Calculations on an O atom (in a molecule with no bond to the surface; bonded to C and Si; accepting an H bond from O) of intact adsorbed SiMe3(OEt) on (101) surface of α-cristobalite SiO₂ with a single-silanol density of 4.9 nm⁻² (coverage 0.61 per nm²) with r²SCAN on r²SCAN+rVV10 geometries yield a ground-state QTAIM charge of O of -1.39 e, a final-state Bader charge of O, including the core-hole charge of -0.80 e and an adsorbate Bader electron gain in the core-hole state (overstates charge transfer) of 0.08.

With r²SCAN on r²SCAN+rVV10 geometries, we obtain for a surface O atom (bonded to Zr, and to Zr of the adsorbate; 0.4 Å above the adsorbate-free surface's top heavy atom) beside the adsorbed product of the step O-Zr(C5H5)(NMe2)2* + O3 → O-Zr(NMe2)2(C5H5O3)* (earlier: ZrCp(NMe2)3 binds at O-H and loses NMe2 as HNMe2) on hydroxylated monoclinic ZrO₂ (1̄11) facet with 4.5 μ-OH groups per nm² (coverage 0.75 per nm²) (remark: the product may have lower forms) a ground-state QTAIM charge of O of -1.21 e and a final-state Bader charge of O, including the core-hole charge of -0.76 e.

Calculations on a surface O atom (bonded to 2 H and 2 Al; donating 2 H bonds to O; level with the adsorbate-free surface's top heavy atom) beside intact adsorbed CF3COOH on hydroxylated α-Al₂O₃(0001) surface with 15.3 bridging OH groups per nm² (coverage 0.73 per nm²) with r²SCAN on r²SCAN+rVV10 geometries (remark: partly dissociated, with a bond stretched by over 18%) yield a ground-state QTAIM charge of O of -1.47 e and a final-state Bader charge of O, including the core-hole charge of -0.92 e.

With r2SCAN, we obtain for a strontium atom occupying a gallium lattice site (Sr_Ga) in β-Ga₂O₃ [C2/m] (charge -1, on the Ga site with 6 O at 1.94 to 2.07 Å) a q_Bader(O) averaged over 3 atoms 2.3 Å from the defect center of -1.33 e, a q_Bader(O) averaged over 3 atoms 2.4 Å from the defect center of -1.32 e, an O Bader charge (one atom, 3.0 Å from the defect center) of -1.30 e, a q_Bader(Ga) averaged over 2 atoms 3.1 Å from the defect center of 1.99 e, a q_Bader(Ga) averaged over 2 atoms 3.2 Å from the defect center of 1.89 e and a partial charge q from Bader analysis of one Ga atom 3.3 Å away from the defect center, the lower in signed value of 2 types there of 1.89 e.